compound	system	method	remark	work function [eV]
VTiS₄	isolated sheet, at the lattice parameters of HfVS₄	PBEsol	-	5.9
WTaTe₄	isolated sheet, isotropic in-plane strain of +1%	PBEsol	-	4.9
SnZrSe₂Te₂	isolated sheet, isotropic in-plane strain of +1.5%	PBE	doubtful	5.7
ZrSSe	sheet, on the lattice of MoSSe	PBE	doubtful	5.4
MoTaSe₄	isolated sheet	PBE	-	5.4
Nb₃Cl₈	isolated sheet	PBE	-	4.4
VSSe	isolated sheet, at the lattice parameters of MoSSe	PBE	doubtful	5.8
WTaSe₄	isolated sheet, uniaxial strain of +1% in the sheet plane, transverse to the shortest primitive vector	PBEsol	-	5.4
ReMoS₃Se	isolated sheet	PBEsol	doubtful	4.6
ReMoS4	sheet, +1.6% uniaxial strain in its plane, at right angles to a shortest lattice vector	PBEsol	-	4.6
AuBiSnTe₄	isolated sheet	PBE	doubtful	4.7
InSbTe₃	isolated sheet, at the lattice parameters of BiSbTe₃	PBE	-	5.1
C	isolated sheet	LDA	doubtful	4.6
WNbS₂Se₂	isolated sheet, isotropic in-plane strain of -0.75%	PBEsol	doubtful	5.4
ZrTe₂	isolated sheet	LDA	-	5.1
ReMoSe₄	isolated sheet	PW91	-	4.3
SnSeTe	sheet, on the lattice of MoSeTe	PBEsol	doubtful	5.4
NbSe₂	isolated sheet	PBEsol	-	5.6
NbS₂	isolated sheet, at the lattice parameters of MoS₂	HSE06	doubtful: this k-mesh is coarse for a metal	5.4
Ga₃Au₃Se₄Te₂	isolated sheet, at the lattice parameters of In₃Ga₃Se₄Te₂	PBE	doubtful	5.4
WTe2	sheet, +2% uniaxial strain in its plane, at right angles to a shortest lattice vector	WC	-	4.4
NiO	isolated sheet	PBEsol	-	5.0
PdNb2S3Se3	sheet	r2SCAN	doubtful	5.5
VHfSe₂Te₂	isolated sheet	PBEsol	doubtful	5.2